Computed values

With r2SCAN, we obtain for P replacing Ir at the coincidence interface of IrAl(110) with O-terminated α-quartz SiO<sub>2</sub>(0001) (1 solute per 1.27 nm², 10:6 surface unit cell match, twist angle 0°, SiO<sub>2</sub> strain 1.4% and -0.6%) (remark: this method missed its lab check; an idealized interface, with no sites tried inside the SiO2; the partner has distorted; the host has moments that may be an artifact; the fracture surfaces are metastable; a lower, rearranged form isn't counted; the conductor would break within itself first; the bare oxygen-rich face may have a lower form) a free-surface minus interface segregation energy per solute atom (Rice-Wang, negative = embrittling), with the solute on the IrAl fracture surface of 0.17 eV and a change in Griffith work of interfacial separation due to the solute, per unit area, solute on the IrAl free surface after cleavage of 0.02 J/m².
Calculations on Bi at the Σ5 (001) twist GB in bcc Mo (solute coverage of one atom per 0.99 nm²) with PBEsol (remark: only its sign in r2SCAN was checked against measurements) yield a Rice-Wang change in work of separation per solute atom, solute at its most stable site on either fracture surface (negative if embrittling) of -3.46 eV.
Calculations on Cu substituting for Al at the coincidence interface of NiAl(110) with bcc Ta(110) (area per solute 0.70 nm², surface cell ratio 2:3, relative rotation 0°, residual Ta strain 0.1% / 0.1%) with RPBE (remark: the same calculation in r2SCAN missed its lab check; an idealized interface, with no sites tried inside the Ta; the conductor would break within itself first) yield a Δ(2γ_int) per solute atom in the Rice-Wang model, solute on the Ta fracture surface (negative = embrittling) of 1.00 eV.
Calculations on Ca segregated at the Σ5 (310)[001] symmetric tilt grain boundary in fcc Cu (solute coverage of one atom per 0.81 nm²) with r2SCAN (remark: only its sign was checked against measurements) yield a Rice-Wang embrittlement energy per solute atom, signed negative for embrittlers and positive for cohesion enhancers, solute not redistributed after cleavage of -0.66 eV and a work of separation with solute minus that without, per area (solute not moved to another surface site after cleavage) of -0.13 J/m².
With RPBE, we obtain for interstitial B at the Si-terminated CoSi<sub>2</sub>(111)/Si-terminated 3C-SiC(111) coincidence interface (1 solute per 1.10 nm², 9:13 surface unit cell match, twist angle 13.9°, SiC strain 1.5% and 1.5%) (remark: the same calculation in r2SCAN missed its lab check; an idealized interface, with no sites tried inside the SiC; it's nearly two separate defects in one place; on the faces it's nearly two separate defects) a free-surface minus interface segregation energy per solute atom (Rice-Wang, negative = embrittling), with the solute on the CoSi<sub>2</sub> fracture surface of 0.50 eV.
With PBEsol, we obtain for Mn substituting for Al at the coincidence interface of RhAl(110) with O-terminated α-quartz SiO2(0001) (one solute atom per 1.25 nm², matched at 10:6 surface cells, rotated by 0°, SiO2 strained by 0.9% and -1.1%) (remark: the same calculation in r2SCAN missed its lab check; an idealized interface, with no sites tried inside the SiO2; the partner has distorted; the conductor would break within itself first; the fracture surfaces are metastable; the bare oxygen-rich face may have a lower form) a free-surface minus interface segregation energy per solute atom (Rice-Wang, negative = embrittling), with the solute on the RhAl fracture surface of -0.65 eV.
With PBEsol, we obtain for Al-site Mn at the Σ11 (113) symmetric grain boundary ([1-10] tilt axis) of L12-type Al<sub>3</sub>Sc (solute coverage of one atom per 1.11 nm²) (remark: not checked against measurements) a Rice-Wang change in work of separation per solute atom, solute at its most stable site on either fracture surface (negative if embrittling) of 0.33 eV.
Calculations on Mn at the Σ13 (31-40)[0001] symmetric tilt grain boundary in hcp Ru (one solute atom per 0.83 nm²) with PBEsol (remark: only its sign in r2SCAN was checked against measurements) yield a Rice-Wang embrittlement energy per solute atom, signed negative for embrittlers and positive for cohesion enhancers, solute not redistributed after cleavage of -0.40 eV.
With PBEsol, we obtain for the Σ5 (310)[001] symmetric tilt coincidence-site-lattice boundary in CsCl-type IrAl with Ta occupying the Al site (solute coverage of one atom per 0.85 nm²) (remark: not checked against measurements) a Rice-Wang embrittlement energy per solute atom, signed negative for embrittlers and positive for cohesion enhancers, solute not redistributed after cleavage of 1.01 eV.
With RPBE, we obtain for tungsten at the coincidence-lattice interface of copper (111) with the nitrogen-terminated (111) face of TiN (1 solute per 0.66 nm², 4:3 surface unit cell match, twist angle 30°, TiN strain -2.4% and -2.4%) (remark: the same calculation in r2SCAN missed its lab check; an idealized interface, with no sites tried inside the TiN; the two sides sheared, so it depends on the coverage) a free-surface minus interface segregation energy per solute atom (Rice-Wang, negative = embrittling), with the solute on the TiN fracture surface of -0.35 eV.
Calculations on Cl substituting for Mo at the coincidence interface of tetragonal MoSi<sub>2</sub>(110) with bilayer graphene (solute density one per 0.71 nm², 4:13 coincidence cell, 13.9° rotation, graphene strained by 2.1% and 1.8%) with r²SCAN+rVV10 (remark: the same calculation in r2SCAN missed its lab check; an idealized interface, with no sites tried inside the graphene) yield a free-surface minus interface segregation energy per solute atom (Rice-Wang, negative = embrittling), with the solute on the MoSi<sub>2</sub> fracture surface of -1.39 eV and a change in Griffith work of interfacial separation due to the solute, per unit area, solute on the MoSi<sub>2</sub> free surface after cleavage of -0.32 J/m².
Calculations on Ru substituting for Si at the coincidence interface of tetragonal WSi2(110) with Ti-terminated TiN(111) (one solute atom per 0.71 nm², matched at 4:9 surface cells, rotated by 0.2°, TiN strained by 1.2% and 0.4%) with RPBE (remark: the same calculation in r2SCAN missed its lab check; an idealized interface, with no sites tried inside the TiN; the conductor would break within itself first) yield a free-surface minus interface segregation energy per solute atom (Rice-Wang, negative = embrittling), with the solute on the WSi<sub>2</sub> fracture surface of -1.00 eV.